{"compound": "TaWS2Se2", "space_group": "Cm, #8", "system": "2D sheet, thickness 1 layer", "method": "PBE+D3(BJ)", "cleavage energy [J m⁻²]": 0.61}